the Mn<sub>4</sub>TiTc<sub>3</sub>O<sub>12</sub> (0001) surface [R3c] was studied in r2SCAN+U (remark: may be polar), where its surface energy per unit area equals 1.56 J/m².
Within r²SCAN, CuCr4VS8 [F-43m] is found to have a compression modulus of 97 GPa.
Fe<sub>3</sub>Zn [Fm-3m] was studied in r²SCAN, where its mass density equals 7.96 g cm⁻³, its energy above the convex hull of competing phases equals 55 meV atom⁻¹, its cohesive energy equals 3.82 eV/atom and its total density of states (TDOS) at E<sub>F</sub> equals 0.37 per eV per atom.
The (100) surface of V(AsO3)(O2) [Cc] was studied in r²SCAN (remark: may be polar), where its surface energy per unit area equals 0.18 J/m².
Within r2SCAN+rVV10, the Pb<sub>2</sub>HfO<sub>4</sub> (010) surface [Pbam] is found to have a surface energy per unit area of 0.55 J/m².
Within r2SCAN+rVV10, ScAlNb<sub>2</sub>Te<sub>6</sub> [P3m1] is found to have an average volume per atom of 28.1 Å3/atom.
Within r²SCAN, V<sub>9</sub>Cr<sub>3</sub>Ni<sub>4</sub> [P-42m] is found to have a mass density of 7.10 g cm⁻³, an energy above the convex hull of competing phases of 37 meV atom⁻¹, a cohesive energy of 4.55 eV/atom and a total density of states (TDOS) at E<sub>F</sub> of 0.86 per eV per atom.
Ni<sub>2</sub>Ge<sub>3</sub> [P6<sub>3</sub>/mmc] (NSP calculation) was studied in r²SCAN, where its mass density equals 7.65 g cm⁻³, its cohesive energy equals 4.36 eV/atom and its total density of states (TDOS) at E<sub>F</sub> equals 0.295 per eV per atom.
Ni<sub>2</sub>Pd<sub>7</sub>Te [P-3] was studied in PBEsol, where its mass density equals 11.37 g cm⁻³, its energy above the convex hull of competing phases equals 58 meV atom⁻¹ and its total density of states (TDOS) at E<sub>F</sub> equals 1.22 per eV per atom.
Within AFQMC on cohesion (with the RPA's size correction), Ge2O3(TeO3) [P31m] is found to have an AFQMC atomization energy per atom of 4.46 eV/atom and a correlation share of E<sub>coh</sub> of 54 %.
MoGe [P4/mmm] (NSP calculation) was studied in r2SCAN+rVV10, where its average volume per atom equals 15.1 Å3/atom.
Within r²SCAN, Y<sub>2</sub>HfSi [P4/nmm] (remark: the magnetic order is undecided) is found to have a magnetic moment of 0.00 μB per atom.